Simulation summary

With PBEsol ΔSCF on r2SCAN+rVV10 geometries, we obtain for a C atom (in C6H17HfN2O; bonded to 3 H and C; one of 2 alike) of the adsorbed product of the step O-Hf(NEtMe)3* + H2O → O-Hf(NEtMe)2(OH)* + HNEtMe (earlier: Hf(NEtMe)4 binds at O-H and loses NEtMe as HNEtMe) on (101) surface of α-cristobalite SiO$_{2}$ with a single-silanol density of 4.9 nm⁻² (adsorbate coverage of 0.61 per nm²) (remark: not checked against measurements; the product may have lower forms) a C 1s binding energy shift relative to C bonded to 3 H and one C in gas-phase Hf(NEtMe)4 of -0.43 eV.